DFT results

Compound & Symmetry & Case & experiment & Theory & Remark & Result \\
\hline
In3Ga3SeTe5 & Cm & - & - & rVV10 & - & atomic volume 32.9 Å^3/atom \\
monoclinic gallia & - & rhodium-on-gallium substitution (6-fold site), 1 out of 12 & undoped Ga2O3 (β, C2/m): band gap 4.8 eV (298 K) & M06-2X & - & calculated max. energy gap near E_F 7.531 eV; calculated HOMO-LUMO gap 7.531 eV \\
ThFeH6 & R-3m & Y substituting for Th, 1 in 4 & - & HSE06 & - & calculated max. energy gap near E_F 1.429 eV; calculated HOMO-LUMO gap 0.000 eV; net spin magnetic moment per cell 1 Bohr magnetons; maximum spin magnetic moment on a single atom 0.494 Bohr magnetons \\
Li2PdTeO6 & R3 & antimony-on-tellurium substitution, 1 out of 4 & - & HSE06 & doubtful: it includes the strain energy of another functional's geometry & substitution energy E_sub 1.20 eV \\
MnRhNiAl & F-43m & (110) face, 8.3 Å thick & - & vdW-DF-cx & - & E_vac − E_F 4.57 eV \\
lanthanum yttriate & R-3 & (10-11) face, 9.8 Å thick & - & HSE06 & - & specific surface energy 1.28 J m⁻² \\
LaSc2Al3 & P4/mmm & - & - & HSE12s+SOC & - & density of states within about 0.2 eV of the Fermi energy 0.411 states/eV per atom \\
SnSi2Ge3 & Pm & neutral antisite germanium on the silicon sublattice (site 2 of 4), 24-atom host supercell, chemical potentials taken from the elemental phases & - & HSE06 & doubtful: it includes the strain energy of another functional's geometry & E_f -0.03 eV \\
Ba2Se3 & P-1 & (010) surface, 9.8 Å film & - & PBEsol & - & specific surface energy 0.48 J m⁻² \\
ZnGa5O8 & I-4m2 & neutral missing gallium atom (6-fold site), 28-atom host supercell, chemical potentials taken from the elemental phases & - & r²SCAN & - & E_f 1.82 eV \\
B2 ScZn & Pm-3m & aluminum-on-zinc substitution, 1 out of 16 & - & SCAN+rVV10 & - & density of states within about 0.4 eV of the Fermi energy 0.719 states/eV per atom \\
Ti2TaCu6 & P6/mmm & lithium-on-copper substitution, 16.7% Li substitution & - & r²SCAN & - & density of states within about 0.4 eV of the Fermi energy 0.572 states/eV per atom \\
Fe2PtPdNi2 & P4/mmm & (110) face, 3.7 Å thick & - & PBEsol & - & density of states within about 0.2 eV of the Fermi energy 1.142 states/eV per atom; maximum spin magnetic moment on a single atom 3.030 Bohr magnetons \\
BaNbP2O8 & P-3m1 & - & - & r2SCAN+rVV10 & - & E_form -2.79 eV per atom \\
MgHf3Pd4 & P4/mmm & neutral Hf-on-Pd antisite, 32-atom cell & - & PBEsol & - & density of states within about 0.4 eV of the Fermi energy 0.831 states/eV per atom \\
VRu8 & I4/mmm & - & - & HSE06 & doubtful: it includes the strain energy of another functional's geometry & E_form 0.07 eV per atom \\
Nb2In5 & P4/mbm & (100) face, 10.0 Å thick & - & HSE06 & - & density of states within about 0.2 eV of the Fermi energy 0.640 states/eV per atom \\
FeNi5 & P4/mmm & - & - & PET-OMat-S (machine-learned potential) & - & E_form -0.02 eV per atom \\
Co3SiGe2 & P-3m1 & - & - & r²SCAN & - & Poisson's ratio (Hill) 0.365; aggregate compressional wave velocity V_P 5.688 km/s; v_t (polycrystal) 2.622 km/s; Θ_D (elastic) 388.2 K \\
Cu4MnSe4 & I-42m & - & - & r²SCAN & - & atomic volume 19.4 Å^3/atom \\
Ta3Ru4Cu & Pmmm & neutral missing ruthenium atom (next to 2 Cu, 6 Ru and 6 Ta), 32-atom host supercell, chemical potentials taken from the elemental phases & - & BEEF-vdW & doubtful: it includes the strain energy of another functional's geometry & E_f 2.08 eV \\
NbAu2 & P6/mmm & - & - & r2SCAN+SOC & - & density of states within about 0.4 eV of the Fermi energy 0.332 states/eV per atom \\
Sr6NiPt & P312 & - & - & r²SCAN & - & Θ_D (elastic) 165.1 K \\
ScIn2AlGaN5 & Cm & - & - & LDA & - & atomic volume 13.0 Å^3/atom \\
Y4Al4O11 & Pm & neutral aluminum interstitial, 38-atom host supercell & - & r2SCAN+D3(BJ) & - & net spin magnetic moment per cell 1 Bohr magnetons; maximum spin magnetic moment on a single atom 0.070 Bohr magnetons \\
BaPtZn3 & Cmc2_1 & (010) face, 12.0 Å thick & - & r2SCAN+SOC & doubtful: it includes the strain energy of another functional's geometry & specific surface energy 0.62 J m⁻² \\
CsRb2YI6 & R3 & - & - & r²SCAN & - & lattice parameter along the a axis 9.028 Å; length of lattice vector c 23.07 Å \\
Ga5As3Se3 & Pmm2 & Te substituting for As (site 1 of 2), 1 in 12 & - & LDA & doubtful & substitution energy E_sub 1.10 eV \\
CrPt5 & P4/mmm & (110) face, 7.7 Å thick & - & PBEsol & doubtful & specific surface energy 2.32 J m⁻² \\
La4GePTe2 & P2/m & - & - & HSE06 & - & density of states within about 0.4 eV of the Fermi energy 0.271 states/eV per atom \\
ZrInSn2 & P4/mmm & - & - & r²SCAN & - & E_form -0.23 eV per atom \\
Pt3Sn4 & C2/m & - & - & SG4 & - & density of states within about 0.4 eV of the Fermi energy 0.329 states/eV per atom \\